Calculated properties

| Formula | Space group | System | Method | Remark | Result |
|---|---|---|---|---|---|
| (100) Ni5Be4Si2 surface | No. 71 | no spin | r2SCAN | - | WF 4.97 eV |
| Sc2RuAl | No. 225 | - | r2SCAN | - | formation energy from the elements -0.56 eV per atom |
| ScZr3O | No. 221 | - | r2SCAN | - | mass density 5.90 g/cm^3; formation energy with respect to competing phases 147 meV per atom; cohesive energy (E_coh) 5.94 eV per atom; N(EF) 1.02 per eV per atom |
| ordered BaHf0.25Ti0.75O3 | No. 107 | - | HSE06 | - | formation energy from the elements -3.28 eV per atom |
| Mn2C | P-31m | (11-21) surface | r2SCAN | - | surface energy 1.80 J/m^2 |
| (131) Na4ZnTeO6 surface | No. 12 | - | r2SCAN | - | VBM depth below vacuum 5.00 eV |
| Cu6SeS2 | P41212 | element: Cu, temperature: 600, vacancies: 0 | PET-MAD, by classical dynamics | - | log10 of the Cu tracer diffusivity (or its upper bound) at 600 K in the defect-free crystal from universal MLIP molecular dynamics -4.85 cm²/s; decimal logarithm of the perfect-crystal copper-ion conductivity at 600 K (universal-potential molecular dynamics, estimate or upper limit) 0.53 S/cm; universal-potential MD activation energy Q for copper diffusion in the ideal crystal 0.16 eV |
| Ru2PtZn6 | No. 139 | - | r2SCAN | the magnetic order is undecided | net spin moment 0.08 μB per atom |
| ScV3O9 | No. 15 | - | HSE06 | - | calculated minimum direct band gap 4.15 eV |
| BaSnS2 | No. 14 | - | r2SCAN | - | incompressibility 30 GPa |
| Na2MgSiSe4 | No. 5 | - | r2SCAN | - | net spin moment 0.00 μB per atom |
| EuGe15SiTe31 | No. 1 | - | r²SCAN+rVV10 | - | formation energy with respect to competing phases 50 meV per atom |
| (21-31) WC-type zirconium monotelluride surface | - | slab: large | r2SCAN | - | r2SCAN-calculated fluorine adsorption energy ΔE_F -2.44 eV |
| plumbous iodide | No. 66 | - | r²SCAN+rVV10 | - | net spin moment 0.00 μB per atom |
| YAl7Cr8Sb8O48 | No. 35 | - | r²SCAN+U | - | mass density 5.51 g/cm^3; formation energy with respect to competing phases 53 meV per atom |
| TlBiMoO5 | No. 2 | - | PBEsol | - | incompressibility 22 GPa |